DFT results

| Crystal | Symmetry | Case | Functional | Result |
|---|---|---|---|---|
| SnTaO3 (tin tantalum oxide) | C2 | C_i | the study of a defect (r2SCAN, against HSE06's band edges) | defect formation energy (DFE) with E_F at the center of the band gap, under defect-favoring growth conditions 1.84 eV; ΔE_f of the interstitial (E_F at mid-gap, μ of the pure element) 1.84 eV |
| α-PbO2-type tin(IV) oxide | - | Mo_Sn | the study of a defect (r2SCAN, against HSE06's band edges, with one trapped carrier's self-interaction removed) | defect formation energy (DFE) with E_F at the center of the band gap, under defect-favoring growth conditions -1.89 eV |